Simulation summary

Calculations on the W_Ru-N_i pair in ruthenium (P63/mmc) (supercell of 96 sites, pair distance 3.63 Å, 2 shared host neighbours, N with 6 neighbouring Ru) with PBEsol on rescaled r2SCAN geometries (remark: not checked against measurements; may not be converged with the k-mesh) yield a binding energy (positive for attraction) of 0.030 eV.